## intermediate in the gas-phase formation of PtH(CH$_3$)$_2$(PH$_2$) from Pt(CH$_3$)$_2$ and PH$_3$ via oxidative addition, singlet, with both the old and the new bonds
r2SCAN-D4//ωB97X-D3(BJ) results
remark: not checked against measurements; strong spin-orbit coupling is left out
enthalpy at 298 K relative to the separated reactants: -89.6 kJ/mol

## gas-phase ligand exchange between Co(acac)2 and BCl$_3$ yielding Co(acac)Cl and BCl$_2$OC(CH$_3$)(CHC(CH$_3$)(O)), acac: acetylacetonate
transition-state theory with Eckart tunneling on PW6B95-D3(BJ)//ωB97X-D3(BJ) results
remark: not checked against measurements; overstated, as the saddle lies below the reactants
log10 of the rate constant in cm³ molecule⁻¹ s⁻¹ (100 °C, high-pressure limit): -11.5
log10 of the rate constant in cm³ molecule⁻¹ s⁻¹ (200 °C, high-pressure limit): -12.2
log10 of the rate constant in cm³ molecule⁻¹ s⁻¹ (300 °C, high-pressure limit): -12.7
log10 of the rate constant in cm³ molecule⁻¹ s⁻¹ (400 °C, high-pressure limit): -13.0

## amorphous In-Zn oxide (In:Zn = 5:1), O atom (bonded to 2 In and 2 Zn at 2.09 to 2.17 Å), defect-free, quenched sample 3
r2SCAN with semicore states results
remark: such values missed their lab check; a learned potential made the glass
quadrupole coupling C_Q of ¹⁷O: 3.07 MHz

## gas-phase reaction Nb((CH3)3CN)(N(CH3)2)3 → Nb((CH3)3CN)(CH3NCH2)(N(CH3)2) + HN(CH3)2
PBE0-D3(BJ) results
remark: the same calculation in ωB97M-V missed its lab check on main-group barriers; the saddle lies below the separated products
activation entropy at 298 K and 1 bar (one step): -14 J/(mol K)

## the gas-phase ligand exchange MoH(O)2Br + SiH4 → MoH2(O)2 + SiH3Br
PW6B95-D3(BJ)//ωB97X-D3(BJ) results
remark: not checked against measurements
activation enthalpy at 298 K (from separated reactants, singlet path): 77.3 kJ/mol

## amorphous indium gallium zinc oxide with an atomic ratio of In:Ga:Zn = 1:3:2, In atom (neighbours O at 2.08, 2.09, 2.10, 2.17, 2.38 and 2.39 Å; nearest metal Zn at 2.94 Å; 2.59 Å from the defect) at interstitial H (charge +1; as a hydroxyl; nearest metals Zn at 2.3 Å, In at 2.6 Å, Ga at 2.8 Å, Zn at 2.9 Å and Ga at 2.9 Å)
r2SCAN meta-GGA results
remark: such values missed their lab check, which had only other elements; a learned potential made the glass; includes a lasting rearrangement of the glass
quadrupole coupling C_Q of ¹¹⁵In: -112 MHz
field-gradient asymmetry η: 0.53

## hexagonal gallium(III) nitride, pair made of substitutional scandium on the gallium site and substitutional arsenic on the nitrogen site, charge +2, spin 1, about Cs symmetry, nucleus: Ga with 4 N at 1.92 to 1.97 Å, 5.01 Å from the atom with the most spin, mean of 2 alike
HSE06 hybrid DFT results
remark: rough, as it's sensitive to the k-mesh; the isotropic part lacks core polarization
principal ⁶⁹Ga hyperfine value (smallest in size): -5.87 MHz
principal ⁶⁹Ga hyperfine value (middle in size): -13.0 MHz
principal ⁶⁹Ga hyperfine value (largest in size): -13.6 MHz

## a regular Al-O bond near the interface of Al2O3 on Ge(001), 0.9 Å into the amorphous Al2O3 from interface 1, the upper (001) face of Ge against Al2O3, total charge 0, reaction: Al-O + H2O → Al-OH + H-O
r2SCAN meta-GGA results
remark: one path at one site in one model; an end point may not be fully relaxed; more than one step, with one saddle converged; not checked against measurements
energy of the transition state relative to the neutral site alone and H2O in the gas: 0.16 eV

## cassiterite (stannic oxide), substitutional iron on the tin site, net spin 3 μB at charge +1 and 4 μB at charge 0
r2SCAN meta-GGA results
remark: a lower electronic state was found; such energies were too low in their lab check
vertical emission energy if radiative (electron capture at charge +1): 0.47 eV
vertical photoionization energy (hole release from charge +1): 1.31 eV

## amorphous ternary oxide containing indium and zinc in a mole ratio of 2 to 1, O atom (bonded to 4 In; 3.42 Å from the defect) at interstitial H (charge -1; as a hydroxyl; nearest metals In at 2.4 Å, In at 2.7 Å, In at 2.7 Å, In at 2.8 Å and Zn at 2.8 Å)
HSE06 on r2SCAN geometries results
remark: such values missed their lab check; a learned potential made the glass; the structure isn't a minimum in HSE06; it may ionize in a larger cell; metals trap two of the electrons, and in HSE06 such forms are almost never as stable as charge +1
quadrupole coupling C_Q of ¹⁷O: 3.38 MHz

## amorphous InGaZnO$_4$ with a low mass density of 5.53 g cm⁻³, O atom (bonded to 3 In and 1 Ga; to 3 In without the defect; 3.04 Å from the defect) at an O vacancy with one H 4.3 Å away (charge +1; as H on metal; the missing O was bonded to 3 Ga and 1 Zn; the metals nearest to the vacant site are Ga at 2.1 Å, Zn at 2.2 Å, Ga at 2.4 Å, Ga at 2.5 Å and Ga at 3.1 Å)
r2SCAN meta-GGA results
remark: not checked against measurements; a learned potential made the glass; the structure isn't a minimum in HSE06; without the cell's charged background, about 0.2 eV higher per unit of positive charge; with the core hole its sign may differ
initial-state O 1s binding-energy shift (relative to its element's mean in the defect-free film): 0.43 eV
initial-state O 1s binding-energy shift (relative to the same atom without the defect): 0.53 eV

## clean p(2×2)-reconstructed Ge(100) surface with asymmetric (buckled) dimers after uptake of 1.6 S atoms/nm², 1.28 nm² cell
r2SCAN+rVV10 results
remark: a rebuilt layer, which a real surface needn't reach
mean Bader charge before the modification (surface Ge bonded to 1 S of the added atoms): 0.00 e
mean Bader charge after the modification (surface Ge bonded to 1 S of the added atoms): 0.27 e
mean length of the intact back bonds to Ge before the modification (surface Ge bonded to 1 S of the added atoms): 2.497 Å
mean length of the intact back bonds to Ge after the modification (surface Ge bonded to 1 S of the added atoms): 2.512 Å